Co/Si-terminated CoSi2(110) with adsorbed N(CH3)2 by rev-vdW-DF2 => d(N_ads–Si_surf), shortest 1.97 angstrom, d_max(C-H) within the adsorbate 1.10 angstrom, length of the C–N bond in the adsorbed state 1.48 angstrom